Task: estimate the PBEsol+SOC result for TaCo5 (space group Cmmm).
Answer: average DOS within approximately ±0.4 eV of the Fermi level 1.117 states/eV per atom, largest local spin magnetic moment μ_spin 1.296 μ_B and max. abs. orbital moment on a single atom 0.064 μ_B